Computed values

MgPd₆Cu₂ (P4₂/mnm)
functional: r²SCAN
bulk modulus K: 159 GPa

bismuth oxytelluride (Bi₂O₂Te) (I4/mmm)
functional: r²SCAN
bulk modulus K: 80 GPa

Y₂PdSe (R3̄m)
functional: r2SCAN+rVV10
bulk modulus K: 78 GPa

BaMg3TiN4 (Cm)
functional: r²SCAN
bulk modulus K: 114 GPa

K₃NdSb₂O₆ (P3̄m1)
functional: r²SCAN
bulk modulus K: 42 GPa

Mg₂Ge₂As₃P (C2)
functional: r2SCAN+rVV10
bulk modulus K: 64 GPa

YGa₃ (P6₃/mmc)
functional: r²SCAN
bulk modulus K: 78 GPa

LaCuSi (P6₃/mmc)
functional: r²SCAN
bulk modulus K: 87 GPa

MnCoGa (I4mm)
functional: r²SCAN
bulk modulus K: 157 GPa

Y₄AgHg₃ (I4/mmm)
functional: r2SCAN+rVV10
bulk modulus K: 77 GPa

AgCu₂PS₄ (Pmn2₁)
functional: r²SCAN
bulk modulus K: 77 GPa

SrAg (Pnma)
functional: r²SCAN
bulk modulus K: 30 GPa

Tl2SiSe3 (P-1)
functional: r²SCAN
bulk modulus K: 16 GPa

CaCdF₄ (P4/mmm)
functional: r2SCAN+rVV10
bulk modulus K: 105 GPa

HfTaAlC (P63mc)
functional: r²SCAN
bulk modulus K: 176 GPa

SrGa₂(SeO₃)₄ (P1̄)
functional: r²SCAN
bulk modulus K: 61 GPa

LaPd₂Al₃ (P6/mmm)
functional: r²SCAN
bulk modulus K: 113 GPa

CuGa₃As₂Te₂ (C2)
functional: r²SCAN
bulk modulus K: 61 GPa

YCu₂ScTe₄ (P2/m)
functional: r²SCAN
bulk modulus K: 47 GPa

Na₃TeF (Pm3̄m)
functional: r2SCAN+rVV10
bulk modulus K: 35 GPa

β-manganese(II) pyrovanadate (C2/m)
functional: r2SCAN+U
bulk modulus K: 100 GPa

SrMg₄Sn₂ (P4₂/mnm)
functional: r2SCAN+rVV10
bulk modulus K: 43 GPa

TiMoC₂ (P6₃/mmc)
functional: r²SCAN
bulk modulus K: 317 GPa

Sr₂ZnGeSi₂ (Pmm2)
functional: r2SCAN+rVV10
bulk modulus K: 59 GPa

strontium metaborate (SrB₂O₄) (Pbcn)
functional: r2SCAN+rVV10
bulk modulus K: 79 GPa

rock-salt scandium monoarsenide (Fm3̄m)
functional: r²SCAN
bulk modulus K: 92 GPa

PrPd₄Ag (P4/mmm)
functional: r²SCAN
bulk modulus K: 126 GPa

Mg₂AuGa₃ (P3m1)
functional: r²SCAN
bulk modulus K: 69 GPa

double perovskite Ca₂AlTaO₆
functional: r²SCAN
bulk modulus K: 192 GPa

wurtzite-stannite copper cadmium germanium sulfide
functional: r2SCAN+rVV10
bulk modulus K: 80 GPa

PaSc3Os4 (P4/mmm)
functional: r²SCAN
bulk modulus K: 186 GPa

Mn₂FeCr₃O₈ (R3̄m)
functional: r2SCAN+U
bulk modulus K: 184 GPa